We ran OFR2 on Sr_Ba (6-fold site) in Ba₈AuN₂ (space group C2/m) (dopant: Sr, 6.25%) and found that its electronic density of states near the Fermi level (within about 0.4 eV) is 0.900 states/eV per atom.
When Ta₄VPd (space group Amm2) is calculated with optPBE-vdW, the V/N is 17 Å3/atom.